FeB-type hafnium monosilicide(100) (Pnma), 10.3 Å slab by PET-OMAD-S (machine-learned potential) => surface energy 2.45 J/m2
ZrTiSi2 (Pmn21), (100) surface, 5.6 Å film by GGA-PBE => work function 3.87 eV
scandium gallium aluminum nitride (Sc3Ga2AlN6) (Cm), neutral gallium vacancy defect (Vac_Ga) (site 1 of 2), vs. pure elements, 36 atoms/cell by r2SCAN+rVV10 (remark: doubtful: it includes the strain energy of another functional's geometry) => defect formation energy 7.05 eV
CsCl-type CdAg(110), 11.7 Å slab by GGA-PBEsol => work function 4.53 eV
Mo2Ti2CN(100) (I-4m2), 6.3 Å slab by vdW-DF-C09 (remark: doubtful: it includes the strain energy of another functional's geometry) => surface energy 2.54 J/m2
ZnAl2 intermetallic (P-3m1), neutral carbon interstitial (C_i), 24-atom supercell by GGA-PBEsol => density of states within about 0.4 eV of the Fermi level 0.324 states/eV per atom
normal spinel magnesium gallate by vdW-DF-cx => calculated widest gap near the Fermi level 3.079 eV, calculated gap between filled and empty levels 3.079 eV
Ti2NbCo8Al intermetallic (Pmm2), neutral niobium on the titanium site (Nb_Ti) (next to 12 Co, 2 Nb and 2 Ti), 24-atom supercell by GGA-PBEsol (remark: doubtful) => net spin moment of the cell 3.643 μB